Calculated properties

- Pd3Ga (P4/mbm): r2SCAN meta-GGA mean interband ε2 from 800 to 2500 nm 37
- HfNb$_2$Ru$_5$B$_2$ (Cmmm): r2SCAN meta-GGA mean interband ε2 from 800 to 2500 nm 14